## NiIrW2 in P4/mmm, No. 123
r2SCAN results
energy of formation: -0.04 eV/atom

## AlGa2N2P in Imm2, No. 44
r2SCAN+D4 results
energy of formation: -0.69 eV/atom

## ordered Ta0.25Nb0.75C in I4/mmm, No. 139
PET-OMat-S (machine-learned potential) results
shear modulus (Hill average): 159.5 GPa
Young's modulus (Hill average): 405.0 GPa
highest zone-centre vibration of the computed cell: 577.3 cm⁻¹
Poisson's ratio (Hill average): 0.269
longitudinal speed of sound in a polycrystal: 7.388 km/s
transverse speed of sound in a polycrystal: 4.151 km/s

## AuCuBa2O4 in P4/mmm, No. 123, (100) in-plane biaxial strain of -2%
r2SCAN results
volume: 16.4 Å³/atom

## Ag3CuCl4 in I-42m, +3.6% biaxial strain in the (100) plane
r2SCAN results
remark: without LO-TO splitting
top optical phonon: 232 cm-1

## PtSrO3 in P63mc, No. 186
PET-MAD-S 1.6 (machine-learned potential) results
shear modulus (Hill average): 25.98 GPa
Young's modulus (Hill average): 70.09 GPa
elastic constant C11: 124.4 GPa
elastic constant C12: 37.71 GPa
elastic constant C13: 30.05 GPa
elastic constant C33: 290.4 GPa

## Ni3Sb in I4/mmm
r2SCAN results
resistivity times mean free path, ρλ (in the basal plane): 8.717 10⁻¹⁶ Ω m²
resistivity times mean free path, ρλ (along c): 6.647 10⁻¹⁶ Ω m²

## NiCrBaAs2 in I-4m2, No. 119
PBEsol results
remark: without LO-TO splitting
top optical phonon: 304 cm-1

## AlNiHf4 in I422, No. 97
rVV10 results
volume: 19.3 Å³/atom

## Ge3SeTe2 in P3m1, No. 156
r2SCAN results
energy of formation: -0.07 eV/atom

## ScRhPdCd in F-43m
r2SCAN+rVV10 results
calculated band gap: 0.00 eV

## GePb4C in Cm
HSE06 results
calculated band gap: 0.00 eV

## TlGeSbCl6 in P312, No. 149
vdW-DF2 results
remark: doubtful: it relaxed to a cell whose proportions differ from the given one's by over 8%
lowest optical phonon at the zone centre (negative if imaginary): -28.56 cm⁻¹

## AuAgCl6 in P312
HSE06 results
calculated smallest direct gap: 0.933 eV

## Zr2NS in P63/mmc, No. 194
MACE-MPA-0 (machine-learned potential) results
lowest optical phonon at the zone centre (negative if imaginary): 87.15 cm⁻¹

## PbSi4C5 in Imm2, No. 44
r2SCAN results
volume: 11.6 Å³/atom